Calculated properties

Within HSE, Hg substituting for Cu in rhombohedral perovskite LaCuO3 (sublattice concentration 1/8) (remark: doubtful: the cells may differ in a second way, such as a distortion that only some of them made, so their differences needn't come from the stated change) is found to have a density of states within about 0.4 eV of the Fermi level of 0.123 states/eV per atom.
Within r²SCAN+rVV10, neutral He in an interstitial position in Co1 Hf1 Ir1 Sc1 in F-43m (periodic cell with 32 atoms) is found to have a density of states within about 0.4 eV of the Fermi level of 0.352 states/eV per atom, a spin polarisation near the Fermi level of 52.03 %, a net spin moment of the cell of 8.264 μB and a largest spin moment on one atom of 1.500 μB.
La4 Pd1 Rh1 in P4/mcc was studied in GGA-PBEsol, where its density of states within about 0.4 eV of the Fermi level equals 1.238 states/eV per atom, its shear modulus (Hill average) equals 6.38 GPa, its Young's modulus (Hill average) equals 18.36 GPa, its elastic constant C11 equals 77.02 GPa, its elastic constant C12 equals 70.10 GPa and its elastic constant C13 equals 40.79 GPa.
Within r²SCAN, Al1 Fe1 Si1 in I4mm is found to have a density of states within about 0.4 eV of the Fermi level of 0.150 states/eV per atom, a spin polarisation near the Fermi level of 96.37 % and a largest spin moment on one atom of 1.229 μB.